r2SCAN ΔSCF gives a Zn atom (neighbours O at 1.90, 1.99, 2.01 and 2.06 Å; nearest metal Ga at 2.73 Å; 2.07 Å from the defect) at an O vacancy (charge +2; the missing O was bonded to 1 In and 3 Zn; nearest metals Zn at 2.1 Å, In at 2.2 Å, Zn at 2.7 Å, Zn at 2.8 Å and Ga at 3.3 Å) in low-density amorphous InGaZnO4 (5.53 g/cm³) (remark: not checked against measurements; a learned potential made the glass; without the cell's charged background, about 0.2 eV higher per unit of positive charge) a Zn 2p core-level binding energy shift relative to the Zn average in the defect-free film of 0.59 eV.